compound; system; theory; remark; energy of reaction for the conversion [eV]
Y₂O₃ (bixbyite), (111) surface, no adsorbates; reaction Y* + WCl6(g) → [1 W in Y's place, with 3 Cl adsorbed]* + YCl3(g) at a top Y atom (originally bonded to 5 O), periodic surface cell, 1.94 nm² in area; RPBE//r²SCAN+rVV10; not checked against measurements; -6.62
bare rutile SnO2(110); reaction Sn* + NbCl5(g) → [1 Nb in Sn's place, with 1 Cl adsorbed]* + SnCl4(g) at a top Sn atom (originally bonded to 5 O), 1.29 nm² cell; RPBE//r²SCAN+rVV10; "not checked against measurements; sensitive to the slab's thickness"; -1.83
bare beta-Ga₂O₃(010); reaction Ga* + SiBr4(g) → [1 Si in Ga's place, with 1 Br adsorbed]* + GaBr3(g) at a top Ga atom (originally bonded to 3 O), periodic surface cell, 1.37 nm² in area; HSE06-D3(BJ)//r²SCAN+rVV10; "not checked against measurements; the surface is metastable, as it has a lower form"; -4.08
MgO (100) surface, no adsorbates; reaction Mg* + AlCl3(g) → [1 Al in Mg's place, with 1 Cl adsorbed]* + MgCl2(g) at a top Mg atom (originally bonded to 5 O), periodic surface cell, 1.41 nm² in area; RPBE//r²SCAN+rVV10; not checked against measurements; -0.44
bare anatase TiO2(101); reaction Ti* + SiF4(g) → [1 Si in Ti's place]* + TiF4(g) at a top Ti atom (originally bonded to 5 O), 1.55 nm² cell; ωB97M-V//r²SCAN+rVV10; not checked against measurements; 1.28
bare monoclinic HfO2(-111); reaction Hf* + 2 BCl3(g) → [2 B in Hf's place, with 2 Cl adsorbed]* + HfCl4(g) at a top Hf atom (originally bonded to 6 O), 1.31 nm² cell; rev-vdW-DF2//r²SCAN+rVV10; not checked against measurements; -4.25
bare alpha-Al₂O₃(0001); reaction Al* + ZrCl4(g) → [1 Zr in Al's place, with 1 Cl adsorbed]* + AlCl3(g) at a top Al atom (originally bonded to 3 O), periodic surface cell, 1.37 nm² in area; r²SCAN+rVV10; not checked against measurements; -0.35